Computed values

WC run on RhPtNiAl3 (P4mm) finished: N(E) within ~0.4 eV of E_F = 0.399 states/eV per atom
GAM run on HfZr2 (Cmcm), (001) facet, 10.1 Å thick finished: electron work function = 4.09 eV
HSE06+D3(BJ) run on Pt4S4Se3Te (Pm), neutral platinum monovacancy (site 3 of 4), 24-atom supercell, referenced to the pure elements (remark: doubtful: it includes the strain energy of another functional's geometry) finished: defect formation enthalpy ΔH_f = 3.28 eV
r²SCAN run on CeCd3 (I4/mmm) finished: magnetic moment = 0.27 Bohr magnetons per atom
DD-RSH-CAM run on alpha-SrSiO3 (C2/c) finished: calculated widest band gap in the vicinity of the Fermi level = 8.993 eV, calculated gap between the highest occupied and lowest unoccupied levels = 8.993 eV
HISS run on PdNi5 (P-6m2), (11-20) facet, 6.3 Å thick finished: N(E) within ~0.2 eV of E_F = 0.154 states/eV per atom, spin polarization ratio near the Fermi energy = 14.87 %, largest local magnetic moment (spin contribution) = 1.041 Bohr magnetons
SCAN+rVV10 run on Sb4S2SeTe3 (P1), Br substituting for Se, 1 in 4 (remark: doubtful) finished: substitutional energy = -0.27 eV
SOGGA run on MgPt5P (P4/mmm) finished: N(E) within ~0.4 eV of E_F = 0.411 states/eV per atom
rev-vdW-DF2 run on SrBi2O6 (P6_3/mcm), (10-11) facet, 8.8 Å thick (remark: doubtful: it includes the strain energy of another functional's geometry) finished: surface energy γ = 1.14 J/m2
MS1 run on Zr2SeTe3 (Pm), sheet, 2 monolayers finished: N(E) within ~0.2 eV of E_F = 0.176 states/eV per atom
r²SCAN run on VNbO4 (I-4m2), sulfur atom occupying an oxygen lattice site (next to 1 Nb and 2 V), substituted fraction x = 1/20 finished: a-axis length = 3.912 Å, c = 9.791 Å, mean distance between the dopant and its 3 nearest neighbours = 2.317 Å, volumetric strain based on volume per atom = 2.925 %
LDA run on SnGeSi6 (Amm2), neutral germanium on the silicon site (next to 2 Ge and 2 Si), 64-atom supercell, referenced to the pure elements (remark: doubtful: it includes the strain energy of another functional's geometry) finished: defect formation enthalpy ΔH_f = -0.12 eV
HSE run on ZrTi3C2 (P-3m1), N substituting for C (next to 6 Ti), 1 in 12 finished: N(E) within ~0.4 eV of E_F = 0.533 states/eV per atom
r²SCAN run on Cs2KI3 (P-3m1), (11-20) surface, 10.5 Å film finished: calculated direct band gap = 4.165 eV
DD-r2SCANH run on AgNb3O8 (Cm), sulfur atom occupying an oxygen lattice site (site 7 of 8), substituted fraction x = 1/24 finished: calculated widest band gap in the vicinity of the Fermi level = 3.656 eV, calculated gap between the highest occupied and lowest unoccupied levels = 3.656 eV
HISS run on Hf2Zn3 (Cmcm), (001) facet, 6.3 Å thick finished: calculated E_g = 0.00 eV
LDA run on MgPbSnSe3 (P3m1), (11-20) facet, 10.3 Å thick (remark: doubtful: it includes the strain energy of another functional's geometry) finished: surface energy γ = 0.56 J/m2
r2SCAN+rVV10 run on Mo2V2S7Se (P3m1), neutral molybdenum monovacancy (site 2 of 2), 36-atom supercell, referenced to the pure elements (remark: doubtful: it includes the strain energy of another functional's geometry) finished: defect formation enthalpy ΔH_f = 6.58 eV
r²SCAN run on CaPt3B (P-6m2), neutral platinum monovacancy, 30-atom supercell, referenced to the pure elements finished: defect formation enthalpy ΔH_f = 2.33 eV
GGA-PBEsol run on RbSbTe2 (R3m), (11-20) facet, 4.4 Å thick finished: IP = 4.12 eV
r2SCAN+rVV10 run on NbW3Se6Te2 (Pm), neutral tellurium on the selenium site (site 3 of 6), 24 atoms per supercell (remark: doubtful: the cells may differ in a second way, such as a distortion that only some of them made, so their differences needn't come from the stated change) finished: N(E) within ~0.4 eV of E_F = 0.265 states/eV per atom
r2SCAN+SOC run on Hf3Rh2NiInAl2 (Cm), neutral rhodium monovacancy, 27-atom supercell, referenced to the pure elements (remark: doubtful: it includes the strain energy of another functional's geometry) finished: defect formation enthalpy ΔH_f = 3.20 eV
rMGGAC run on RuN2 (Pnnm), chlorine atom occupying a nitrogen lattice site, substituted fraction x = 1/16 finished: N(E) within ~0.4 eV of E_F = 0.356 states/eV per atom
HSE run on LaAu7Zn5 (C2), neutral Au vacancy (next to 9 Au, 1 La and 4 Zn), 26-atom cell, from the pure elements (remark: doubtful: it includes the strain energy of another functional's geometry) finished: defect formation enthalpy ΔH_f = 0.80 eV
TPSS run on V3Al (Pm-3n), indium atom occupying an aluminum lattice site, substituted fraction x = 1/8 (remark: doubtful: it includes the strain energy of another functional's geometry) finished: substitutional energy = 0.94 eV
mBEEF run on Ti6Al2P (P-62m), neutral P-on-Al antisite, 54-atom cell, from the pure elements (remark: doubtful: it includes the strain energy of another functional's geometry) finished: defect formation enthalpy ΔH_f = -2.21 eV
GGA-PBEsol run on Pb2CGe (R3m), (11-20) surface, 4.0 Å film finished: mean NN distance = 2.333 Å, film thickness t from the outermost nuclear positions = 3.281 Å, shortest interatomic distance = 2.190 Å
HSE run on Si2CGe (Fmm2), (110) surface, 13.0 Å film finished: E_vac − E_CBM = 4.28 eV
r²SCAN run on Fr8Pd4Sb3As (Imm2) finished: mean separation ⟨d⟩ between antimony and its 2 closest neighbors = 2.579 Å
PET-OMAD-S (machine-learned potential) run on Ta6Nb5 (C2/m) finished: modulus of rigidity (Hill average) = 21.58 GPa, VRH-averaged elastic modulus E = 61.97 GPa, Hill-averaged Poisson ratio = 0.436, longitudinal acoustic velocity (polycrystalline average) = 3.788 km s⁻¹, S-wave velocity of the polycrystalline material = 1.275 km s⁻¹, Debye temperature Θ_D from the average sound velocity = 165.9 K
r²SCAN run on TaCoSi (Pnma), neutral Co-on-Ta antisite, 24-atom cell finished: average outward movement of the atoms coordinating the defect site = -0.035 Å, maximum atomic displacement in the host lattice = 0.092 Å
HSE run on Ti6C5 (C2/m) (remark: doubtful: it includes the strain energy of another functional's geometry) finished: formation enthalpy = -1.04 eV/atom